{"formula": "amorphous SiO2 with 4.1 OH per nm²", "case": "reaction O-H* + SiH4 → O-SiH3* + H2, 1.45 nm² cell", "xc": "ωB97M-V//r2SCAN+rVV10", "remark": "r2SCAN+rVV10 missed its lab check on barriers; one patch of a glass that a learned potential made; the slab has a lower form", "activation barrier (from the adsorbed state) [eV]": 1.82, "transition-state energy (relative to the separated reactants) [eV]": 1.45}